Computed values

TaWS4, sheet, +2.25% in-plane uniaxial strain perpendicular to the shortest lattice vector, other dimensions fixed / PBEsol / average nearest-neighbor distance ⟨d_NN⟩ 2.423 angstrom / thickness between the outermost atoms 3.103 angstrom / shortest W–neighbor distance in the first coordination shell 2.416 angstrom / distance from tungsten to the furthest atom in its first coordination sphere 2.425 angstrom
GdCoNi4 (Cmmm), +1.5% uniaxial deformation along [100] / PBEsol / magnetic moment 1.61 μ_B/atom